Simulation summary

At the HSE (32% exact exchange) level, the C defect in Al30Ga12In6N48 (+1% strain) shows a formation energy ΔEf from strain-free parent binaries of 68 meV per cation.

According to r²SCAN, the (111) facet of BaRu3C (Pm-3m) (remark: perhaps lowered by a distortion) has an E_surf of 0.51 J m⁻².

At the r²SCAN level, ordered MgNiGe0.5Si0.5 (P4/nmm) shows a mass per unit volume of 4.85 g/cm³, a ΔE vs. competing phases of 80 meV/atom, a cohesive energy (E_coh) of 3.91 eV atom⁻¹ and a DOS(EF) of 0.52 per eV per atom.

According to r²SCAN, BaHo2BeO5 (P4/mbm) has an elastic shear modulus of 62 GPa and an E of 165 GPa.